Computed values

DFT (r2SCAN) predicts that CsGeF5 (space group Imma) has an electrons per atom (filled shells, Cs 5p) of 6.0, a band centre from the valence band top (filled shells, Cs 5p) of -3.83 eV, an electrons per atom (filled shells, Ge 4s) of 0.5, a band centre from the valence band top (filled shells, Ge 4s) of -6.79 eV, an electrons per atom (filled shells, Ge 4p) of 0.7 and a band centre from the valence band top (filled shells, Ge 4p) of -3.78 eV.